compound & space group & system & measured & theory & remark & result \\
\hline
Pb3Zn2Se5 & C2/m, monoclinic & on the lattice of Pb3Zn2S5 & - & LDA & - & calculated E_gap 0.16 eV \\
Zn6SeSTe4 & I222, orthorhombic & -2.4% biaxial strain in the (010) plane & - & HSE06 & - & volume 23.1 Å³ per atom \\
La2CuGe & Fm-3m, cubic & - & - & MS2 & - & N(E) within ~0.2 eV of EF 0.848 states/eV per atom; ⟨vF⟩ 2.835 10⁵ m/s \\
LaAu2In2 & I4/mmm & - & - & AM05 & - & N(E) within ~0.2 eV of EF 0.532 states/eV per atom \\
yttrium monoaluminate & R-3c, rhombohedral & - & - & B3PW91 & - & calculated E_gap 7.09 eV \\
Al5N2P2As & Imm2, orthorhombic & - & - & EV93 & - & direction-averaged optical dielectric constant 7.578; directionally averaged long-wavelength refractive index 2.753 \\
LaNi2Ga2 & I4/mmm & on the lattice of LaAg2Ga2 & - & LDA & - & calculated E_gap 0.00 eV \\
Sc2AuAg3 & P4mm, tetragonal & - & - & PBEsol+SOC & - & N(E) within ~0.2 eV of EF 0.396 states/eV per atom \\
In2SnSe & I-42d, tetragonal & - & - & r2SCAN & without LO-TO splitting & highest phonon wavenumber at q = 0 (without LO–TO splitting) 195 cm-1 \\
LaY2Rh3C6 & C2 & - & - & LDA & doubtful: it includes the strain energy of another functional's geometry & E_f -0.33 eV per atom \\
SrMg2P2 & I4/mmm, tetragonal & - & - & PBEsol & - & E_f -0.85 eV per atom \\
HfSn4S3Se7 & P3m1, trigonal & - & - & PET-OMat-S+D3(BJ) (machine-learned potential) & - & Hill-averaged shear modulus GH 19.98 GPa; polycrystalline Young's modulus (Hill) 50.21 GPa; second-order elastic constant C11 110.3 GPa; second-order elastic constant C12 31.58 GPa; second-order elastic constant C13 15.70 GPa; second-order elastic constant C33 29.85 GPa \\
L11 PtCu & - & at 6 GPa & - & r2SCAN & - & lowest optical phonon frequency at Γ (imaginary shown as negative) 118.7 cm-1 \\
Hf2ZnGa & P4/mmm, tetragonal & - & - & r2SCAN & - & E_f -0.31 eV per atom \\
ordered Ge0.5Si4.5C & Pmm2, orthorhombic & +2.4% uniaxial strain along [100] & - & PBEsol & - & volume 16.5 Å³ per atom \\
CaAgSI & R-3m, rhombohedral & - & - & HSE06+D3 & - & calculated E_gap 2.64 eV \\
Cs2H2FCl3 & Fmm2, orthorhombic & -1.2% uniaxial strain along [100] & - & PET-OMat-S (machine-learned potential) & - & volume 29.3 Å³ per atom \\
K3Ag3P2 & R-3m, rhombohedral & - & - & PBEsol & - & lowest optical phonon frequency at Γ (imaginary shown as negative) 65.87 cm-1 \\
NaH3N3C3O3Cl & R3m, rhombohedral & -1.5% biaxial strain in the (0001) plane & - & LDA & - & direction-averaged in-plane stress σip (positive for tension) -1.169 GPa \\
10H-carborundum & P3m1, trigonal & at 16 GPa & SiC (6H) at ambient pressure: band gap = 3.0 eV (approximate value) & HSEsol & - & calculated E_gap 2.86 eV \\
FeCo2AlC & P4/mmm, tetragonal & - & - & r2SCAN+SOC & - & N(E) within ~0.2 eV of EF 0.446 states/eV per atom; max. atomic spin moment ms 2.186 Bohr magnetons; magnitude of the largest atomic orbital magnetic moment 0.055 Bohr magnetons \\
Y3IrAg2 & P-3m1 & - & - & PBEsol & - & lowest optical phonon frequency at Γ (imaginary shown as negative) 63.35 cm-1; phonon resistivity ρph perpendicular to c at T = 300 K 19.61 μΩ·cm; c-axis ρe-ph at 300 K 20.32 μΩ·cm; EPC constant λ 0.371; average distance an electron travels between collisions at 300 K 6.275 nm \\
Ni2Al & Cmc21 & at 2.5 GPa & - & PBEsol & - & volume 11.4 Å³ per atom \\
NbAl & P213 & - & - & WC & - & volume 17.1 Å³ per atom \\
ordered In0.2Al0.8P & Imm2, orthorhombic & - & - & r2SCAN & - & E_f -0.67 eV per atom \\
strontium dioxide & Immm, orthorhombic & at 5 GPa & - & DD-r2SCANH & - & calculated direct band gap 6.189 eV \\
HfMoSi2C4 & P3m1, trigonal & - & - & MS-PBEl & - & E_f 0.10 eV per atom \\
CMo2 & P-3m1 & +1.5% biaxial strain in the (10-10) plane, other dimensions held & - & mBEEF & - & N(E) within ~0.2 eV of EF 0.477 states/eV per atom; ⟨vF⟩ 6.338 10⁵ m/s; strain energy 11.22 meV per atom; direction-averaged in-plane stress σip (positive for tension) 9.554 GPa \\
Rb2HOBr & P2_1/m, monoclinic & - & - & revTPSS & - & calculated direct band gap 3.888 eV \\
C5N4 & R3c, rhombohedral & at 0.5 GPa & - & MACE-MPA-0+D3(BJ) (machine-learned potential) & without LO-TO splitting & highest phonon wavenumber at q = 0 (without LO–TO splitting) 2289 cm-1 \\
BeMg2CdTe4 & P-42m, tetragonal & - & - & TASK & - & hole eff. mass (directional harmonic avg.) 0.503 m_e \\
NaCdGaTe3 & Cm, monoclinic & - & - & MACE-MPA-0 (machine-learned potential) & doubtful: the cell is unstable against strain in DFT & Hill-averaged shear modulus GH 7.95 GPa; polycrystalline Young's modulus (Hill) 21.62 GPa; Hill-averaged Poisson ratio 0.361; longitudinal acoustic velocity (polycrystalline average) 2.848 km s⁻¹; transverse wave speed cT in a polycrystalline solid 1.329 km s⁻¹; Debye temperature derived from elastic moduli 134.7 K \\